Calculated properties

compound  symmetry  theory  bulk modulus [GPa]
Co4NiPt  C2  DFT (r2SCAN)  225
NaBC6  P-6  DFT (r2SCAN)  107
Na23Sb7S31  C2  DFT (r2SCAN)  21
SrCa$_5$Ge$_2$Se$_4$S$_4$  Cm, No. 8  r2SCAN+rVV10  48